{"formula": "methylated amorphous SiO2 (a model of SiOCH), with 2.8 Si-CH3 and 1.4 OH per nm²", "case": "reaction C3H9Si* + H2O → C3H10OSi + H* at a full inhibitor layer of (dimethylamino)trimethylsilane (bound by SiMe3(NMe2) + H* → SiC3H9* + C2H7N; 0.7 per nm²), 1.45 nm² cell, gas at 10 Pa", "xc": "transition-state theory on HSE06-D3(BJ)//r²SCAN+rVV10", "remark": "r2SCAN+rVV10 missed its lab check on layers' densities and losses; one patch of a glass that a learned potential made; the slab may have a lower form", "Arrhenius activation energy E_a with the adsorbed state as initial state, T = 250 °C [eV]": 1.48, "log10 of the first-order rate constant for reaction of the adsorbed species, in s⁻¹, at 250 °C": -4.5, "log10 k_r (reverse reaction, k_r in s⁻¹) at 250 °C": -3.7, "Arrhenius activation energy for product desorption into the gas phase at 250 °C [eV]": 0.89, "log10(k_des/s⁻¹) of the gaseous product at 250 °C": 9.0, "lg of the reactive collision probability at the surface at 250 °C": -17.1}